Simulation summary

Within HISS, a C vacancy near the interface of nitrided SiO2 on the polar faces of 4H-SiC (4H-SiC (0001) Si-face/SiO2 after nitridation, interface 1, 3.8 Å into the 4H-SiC) (remark: one site in one model; the same calculation in HSE06 missed its lab check) is found to have a transition level above valence band of 4H-SiC (+2/+1) of 1.80 eV, a transition level above valence band of 4H-SiC (+1/0) of 1.95 eV and a transition level above valence band of 4H-SiC (0/-2) of 2.98 eV.
Within HISS, substitutional Si on the C site near the Al2O3/4H-SiC(0001) interface (C-terminated (000-1) 4H-SiC/Al2O3 interface 2, site 3.2 Å from it on the 4H-SiC side, bonded to 4 Si) (remark: one site in one model; one charge is only metastable; the same calculation in HSE06 missed its lab check) is found to have a transition level above valence band of 4H-SiC (+2/+1) of -0.17 eV.